DFT results

r2SCAN+D3(BJ) gives monoclinic C₇H₈N₄Te in No. 4 (remark: doubtful) a directionally averaged hole effective mass (harmonic mean) of 4.861 m_e.
MACE-MPA-0 (machine-learned potential) gives tetragonal OsLiCsO₄ in No. 82 (remark: without LO-TO splitting) a maximum zone-center phonon frequency (no LO-TO splitting) of 868 cm⁻¹.